## OH-terminated wz-CoO(0001), 5.7 bridge-bonded OH per nm², a model for cobalt's native oxide, butylphosphonic acid adsorbed, 1.40 nm² cell
r2SCAN+rVV10 results
shortest distance from the molecule's O to the surface's Co: 2.18 Å
shortest distance from the molecule's H to the surface's O: 1.42 Å
shortest distance from the molecule's O to the surface's H: 2.20 Å
maximum O-H bond strain in the molecule on adsorption: 12 %
Bader charge of the adsorbate: -0.08 e

## CHF3 adsorbed on a free monolayer of WSe2, coverage 0.66 per nm², intact
ωB97M-V//r2SCAN+rVV10 results
remark: not checked against measurements
E$_{slab}$+ads − E$_{slab}$ − E$_{ads}$,free: -0.20 eV

## EI fragmentation GaCl(AsH$_{3}$) + e⁻ → [AsH$_{3}$]⁺ + GaCl + 2e⁻ (gas phase)
PBE0-D3(BJ)//ωB97X-D3(BJ) results
remark: not checked against measurements
thermochemical reaction threshold ΔE(0 K): 9.85 eV

## an O vacancy with 2 Y in place of 2 Hf beside it near the interface of amorphous HfO2 on amorphous In2O3, 0.0 Å into the amorphous HfO2 from interface 1
HISS results
remark: one site in one model; shallow levels aren't counted
charge state stable throughout the band gap of amorphous In$_{2}$O$_{3}$: 0.00 e

## Co (space group Fm$\bar{3}$m, #225), O–O interstitial–interstitial complex, 108-site supercell
r2SCAN results
d(O–O) in the lowest-energy structure found: 2.46 Å

## TiSi (space group Pnma, #62), disorder due to antisite defects, long-range order parameter 0.50, where 1 is ordered and 0 random
PBEsol results
remark: run without spin, though such a defect may be magnetic; the lattice partly rebuilt itself on relaxing; a cell changed shape, which a film might not allow
density of states at the Fermi level: 0.70 states/(eV atom)
excess energy per atom over the defect-free crystal: 0.366 eV atom⁻¹

## ($\bar{1}$11)-oriented monoclinic ZrO$_{2}$ after surface hydroxylation (4.5 × 10¹⁴ OH/cm² in bridging sites), O atom (in C2H3O2; bonded to C, and to Zr of the surface) of reacted acetic acid (split into C2H3O2 (on Zr) and H (on O)), coverage 0.75 per nm²
r2SCAN ΔSCF on r2SCAN+rVV10 geometries results
remark: its lab check passed, but had no case like this; other products may be lower
oxygen 1s ionisation energy referred to the adsorbate-free surface's vacuum level after calibration against a single measured line: 536.42 eV
ΔBE(O 1s) vs. the substrate peak: 1.76 eV
ΔBE_initial(O 1s) vs. substrate peak: 0.66 eV
ΔBE_final(O 1s) vs. substrate peak: 1.10 eV

## B2 AgMg
r2SCAN results
remark: not checked against measurements
resistivity–mean free path product, constant-λ approximation: 9.23 ×10⁻¹⁶ Ω m²

## unpassivated silicon (100) in the p(2×2) tilted-dimer structure, Cl atom (in ClSi; bonded to Si) of reacted SiCl2 (split into ClSi (on Si) and Cl (on Si)), coverage 0.85 per nm²
r2SCAN+rVV10 results
remark: other products may be lower
chlorine–silicon bond length: 2.07 Å
z coordinate relative to the highest non-hydrogen atom of the slab without adsorbate: 1.4 Å

## reaction Ti(N(CH3)2)2(Cp)* → Ti(N(CH3)2)(Cp)* + N(CH3)2* on N/Ti-terminated TiN(100)
r2SCAN+rVV10//rev-vdW-DF2 results
remark: the same calculation in rev-vdW-DF2 missed its lab check
transition-state energy relative to the adsorbed reactant: 1.26 eV

## TaN (space group P-6m2), free-standing 2.16 nm thick (0001) film, 15 atomic layers, both faces Ta-terminated
r2SCAN results
remark: magnetic here, unlike the bulk, perhaps spuriously
geometry-optimised interlayer separation (layers 1 and 2 from the top): 1.470 Å
geometry-optimised interlayer separation (layers 2 and 3 from the top): 1.416 Å
geometry-optimised interlayer separation (layers 3 and 4 from the top): 1.452 Å

## solid Ga2(C4H10N2O2)(Me)4 (C4H10N2O2 has SMILES CN([O-])CCN(C)[O-]), molecular crystal, space group Pbcn, 4 formula units per primitive cell
rev-vdW-DF2 results
remark: this method missed its lab check on differences between like compounds; this functional's sublimation energies depend on the pseudopotentials
electronic sublimation energy (no vibrational corrections): 106.3 kJ mol⁻¹
sublimation enthalpy at 298 K from the static energy with a −2RT correction: 101.4 kJ mol⁻¹
negative of the intermolecular lattice energy: 109.6 kJ mol⁻¹
conformational energy change from the in-crystal to the relaxed gas-phase geometry: -3.2 kJ mol⁻¹